Calculated properties

| Crystal | Space group | System | Functional | Remark | Result |
|---|---|---|---|---|---|
| pristine β-Si3N4(0001) | - | surface Si atom (bonded to 3 N, and to N of the adsorbate; 0.3 Å below the adsorbate-free surface's top heavy atom) beside reacted SiMe3(NHSiMe3) (split into C5H16NSi2 (on N and Si) and CH3 (on Si)), at a coverage of 0.67/nm² | r2SCAN on r2SCAN+rVV10 geometries | the surface is metastable, as it has a lower form; other products may be lower | Bader charge on Si in the ground state 3.03 e; net Bader charge of the core-ionized silicon atom, core-hole charge included 2.93 e |
| a-GaZnO (Ga:Zn = 1:5) | - | Zn atom (bonded to 5 O at 1.98 to 2.30 Å), quenched structure 3, no defects | HSE06 on r2SCAN geometries | such values missed their lab check; a learned potential made the glass; the sign means little, as η is near 1 | ⁶⁷Zn quadrupolar coupling constant C_Q -12.8 MHz |
| a shorted capacitor of tetragonal (P4mm) KNbO3 (001) between TiN(001) electrodes | - | 17 cation planes thick, ending in KO, rock-salt TiN strained to fit the film, started as one domain, polarity named as it started | r2SCAN+rVV10 | not checked against measurements | mean cation–anion relative polar displacement along the plane normal in the bulk 0.14 Å |
| single Ti atom adsorbed on clean InP(110) | - | - | transition-state theory on rev-vdW-DF2 with r2SCAN+rVV10's prefactor | the same calculation in r2SCAN+rVV10 missed its lab check on barriers; the adatom is metastable, as it's lower once it enters or rearranges the surface; it lies within the top layers, so is no ordinary adatom; assumes that the spin changes freely along the path | site-to-site jump frequency per path along the easiest direction at 25 °C 3.3e-11 s⁻¹; site-to-site jump frequency per path along the easiest direction at 100 °C 1.7e-06 s⁻¹; site-to-site jump frequency per path along the easiest direction at 250 °C 0.42 s⁻¹; site-to-site jump frequency per path along the easiest direction at 400 °C 400 s⁻¹ |
| reaction [Mg(C2H7O7P2)(H2O)4]⁺(aq) ⇌ [Mg(C2H6O7P2)(H2O)4](aq) + H⁺(aq) | - | ligand, in any protonation state: 1-hydroxyethane-1,1-diphosphonate | PBE0-D3(BJ)/SMD//B3LYP-D4 with no outer waters and a literature proton hydration energy | the same calculation in ωB97M-V/SMD missed its lab check; the method's mean absolute error on like measurements is 4.1 log units | pK_a at 25 °C 0.8 |
| F diffusion into the Cu(100) surface | - | areal density 1.7 F nm⁻², inward hop from the lowest-energy on-surface site to the lowest-energy site between 2.15 and 4.3 Å deep | BEEF-vdW + harmonic transition-state theory on rescaled rev-vdW-DF2 geometries and vibrations | not checked against measurements; has an imaginary mode, so a lower structure may lie near; a lower route may have been missed; the saddle leads to a state with a displaced host atom | rate constant at 200 °C expressed as log₁₀(k/s⁻¹) -18.6; rate constant at 300 °C expressed as log₁₀(k/s⁻¹) -13.2; rate constant at 400 °C expressed as log₁₀(k/s⁻¹) -9.4 |
| Zn-doped AlAs (F-43m, 6.8×10²⁰ cm⁻³, 3.12% of Al sites substituted) | - | non-SOC calculation, ordered array of neutral impurities, host at its undoped r2SCAN lattice constants | DFT-r2SCAN | the same calculation in HSE06 missed its lab check | calculated ΔE_g on doping (host-like band edges) -0.045 eV |
| ZrSiO4 | #141 | phosphorus–nitrogen complex (P_{Si}–N_{O}), Cs-symmetric defect, net charge +1 | HSE06 at r2SCAN's lattice | - | mean P–O distance (defect P to 3 O neighbours) 1.534 Å; bond length r(N–P) in the defect centre 1.633 Å |
| Si28B6P4O75 model of BPSG with three B and two P for every 14 Si | - | reaction Si-O + HBr → Si-Br + H-O of one molecule with one Si-O bond, product of attack on a representative 1.62 Å Si–O bond, attacked Si initially coordinated by 4 O, leaving O by 2 Si at 142° to that bond | r2SCAN+rVV10 | the glass is a bond-switching model; the attacked bond doesn't fully break | d(Si–O) between the attacked and leaving atoms 1.82 Å; d(Si–Br) between the attacked atom and the Br from the molecule 2.38 Å; Br(molecule)–H(transferred) distance 3.09 Å; r(leaving O···transferred H) 1.03 Å |
| single Nb dopant replacing a host atom 4.6 Å under the Pt(111) surface | - | - | BEEF-vdW on rescaled rev-vdW-DF2 geometries | the same calculation in rev-vdW-DF2 missed its lab check on pure metals | E_f(Nb_Pt) with respect to solid Nb and Pt -3.27 eV |
| bare Ir(111) | - | band of the antisymmetric C-H stretch of CH3 bonded to Ga (4 modes per cell) at the reacting site after the step GaMe3 → GaMe2* + Me*, 1.0 nm² cell | r2SCAN+rVV10 | such values missed their lab check in r2SCAN+rVV10; the product may have lower forms | intensity-weighted band centre (harmonic) 3113 cm^-1; fundamental frequency in the Morse oscillator model 2982 cm^-1; harmonic wavenumber after deuteration (H → D) 2305 cm^-1 |
| Ni(CH2CHCH2)2* → Ni(CH2CHCH2)(CH2CHCH)* + H* on Ni-precovered Ni/Si-terminated NiSi(111) (7.8 Ni/nm²) | - | simulation cell of 1.16 nm² in the surface plane | optB88-vdW//rev-vdW-DF2 | the same calculation in rev-vdW-DF2 missed its lab check on clean surfaces' barriers; the barrier may be far too high, as the path may not begin at the reactant's lowest pose; a lower path, on which other bonds change too, may exist | E_TS − E(gas-phase reactant) -2.65 eV |
| amorphous In-Ga-Zn oxide (In:Ga:Zn = 2:1:3) | - | Zn atom (bonded to 3 O; to 4 O without the defect; 2.72 Å from the defect) at an O vacancy (charge +2; the missing O was bonded to 2 In and 2 Zn; nearest metals In at 2.3 Å, In at 2.6 Å, Zn at 2.7 Å, Zn at 3.0 Å and Zn at 3.1 Å) | DFT-r2SCAN | not checked against measurements; a learned potential made the glass; without the cell's charged background, about 0.2 eV higher per unit of positive charge; with the core hole its sign may differ | initial-state ΔBE(Zn 1s) vs. the Zn mean in the defect-free film 0.95 eV; Zn 1s BE shift (initial state only, same atom, defective minus pristine) 0.63 eV |
| OH on Si(100)-(2×1) with each dimer atom capped by a single Br | - | adsorbed without dissociation, 0.85/nm² | rev-vdW-DF2//r2SCAN+rVV10 | not checked against measurements; a bond of the surface opens | E_ads (negative for stable adsorption) -2.65 eV |
| Hf on Ga's site near the interface of amorphous HfO2 on amorphous InGaZnO4 | - | 3.3 Å into the amorphous InGaZnO4 from interface 1, at a site bonded to 4 O, Fermi level at the VBM of amorphous InGaZnO4, against hcp Hf and α-Ga | DFT-r2SCAN | one site in one model; not converged with the cell's size; not checked against measurements | formation energy of the +1 charge state -5.99 eV |
| NbC | Fm-3m | interstitial Pd | optB86b-vdW on r2SCAN geometries | not checked against measurements; it pushes an atom of C off its site | Pd defect formation energy (reference: elemental bulk Pd) 6.93 eV |
| MoSi2 | I4/mmm | cleavage through a sheet of Ti on Mo sites in the (001) plane, C11b structure, 2.44 Ti per nm² or 1 per 4 primitive cells of the plane, neutral cell, cut between atomic planes 1.33 Å apart, with Si outermost on both sides, with Ti on the relaxed surface after cleaving | DFT-r2SCAN | - | work function (of the face with Ti) 4.4 eV |
| bare (110)-oriented rutile GeO2 surface | - | etch step *Ge + *OH + HBr(g) → *Ge-Br + H2O(g) (HBr turning OH into H2O; once the site has reacted with 1 HBr), periodic slab with a lateral area of 1.07 nm² | RPBE//r2SCAN+rVV10 | not checked against measurements; a better way to the gas may need less; sensitive to the slab's thickness | energy required to desorb the volatile reaction product 1.15 eV |
| HfAl3 | #139 | suspended (112)-oriented film, 3.05 nm in thickness,, Al3Ti-type (D0₂₂), 13 atomic layers, at 300 K, current direction [1-10] | PBEsol + non-self-consistent spin-orbit coupling on rescaled r2SCAN geometries | not checked against measurements | ballistic conductance per width G/W at -0.2 eV relative to the Fermi level 12.0 G₀/nm; ballistic conductance per width G/W at -0.1 eV relative to the Fermi level 11.4 G₀/nm; ballistic conductance per width G/W at +0.1 eV relative to the Fermi level 11.4 G₀/nm; ballistic conductance per width G/W at +0.2 eV relative to the Fermi level 10.2 G₀/nm |
| zinc-blende GaAs | - | tellurium–arsenic complex (Te_{As}–As_{Ga}), spin-1/2 defect with charge 0 in a roughly C_3v configuration | PBEsol on HSE06 geometries | - | total net spin on arsenic atoms 0.72 electrons; total net spin on gallium atoms 0.26 electrons; total net spin on tellurium atoms 0.02 electrons |
| MoC | #187 | vacancy-mediated migration of platinum, Mo-site species + V_Mo pair, chemical-potential range cut off by elemental precipitation or spontaneous vacancies, stability against other compounds not imposed | optB86b-vdW on r2SCAN geometries | the same calculation in r2SCAN missed its lab check; diffusion in real samples may be far faster | activation energy of diffusion with equilibrium vacancies, Mo-rich 8.78 eV; activation energy of diffusion with equilibrium vacancies, C-rich 8.33 eV |
| In-Ga-Zn oxide (amorphous, 3:1:1 metal atomic ratio) | - | O atom (bonded to 4 In at 2.07 to 2.28 Å), quenched structure 8, no defects | DFT-r2SCAN | such values missed their lab check; a learned potential made the glass | ¹⁷O C_Q -2.86 MHz; asymmetry η_Q of the quadrupole coupling tensor 0.53 |
| sphalerite ZnSe | - | phosphorus replacing selenium, charge -1, Td symmetry, atom: the defect's P, with 4 Zn as neighbours | DFT-r2SCAN | - | single-atom spring constant k_max along the stiffest direction with all other atoms clamped 12.8 eV/Å²; intermediate principal value of the onsite force-constant tensor Φ_ii (all other atoms clamped) 12.8 eV/Å²; on-site force constant along the softest direction (all other atoms fixed) 12.8 eV/Å² |
| a-GaZnO (Ga:Zn = 2:1) | - | Zn atom (neighbours O at 2.01, 2.01, 2.01 and 2.01 Å; nearest metal Zn at 2.72 Å; 6.38 Å from the defect) at an O vacancy holding one H (charge 0; as H on metal; the missing O was bonded to 2 Ga and 1 Zn; nearest metals Ga at 1.8 Å, Ga at 1.9 Å, Zn at 3.3 Å, Ga at 3.3 Å and Ga at 3.3 Å) | LAK on r2SCAN geometries | not checked against measurements; a learned potential made the glass; the structure isn't a minimum in HSE06; it may ionize in a larger cell; the isotropic part lacks core polarization; this form is never the stable one in HSE06 | isotropic ⁶⁷Zn hyperfine coupling constant 22.5 MHz; principal ⁶⁷Zn hyperfine coupling constant of smallest magnitude 22.0 MHz; intermediate-magnitude principal value of the ⁶⁷Zn hyperfine tensor 22.1 MHz; largest-magnitude principal component of the zinc-67 hyperfine interaction 23.3 MHz |